Computed values

r²SCAN gives AgCdAlTe3 [Cm] a density of 5.41 g/cm³, an energy above competing phases of 20 meV/atom and a cohesive energy of 2.85 eV/atom.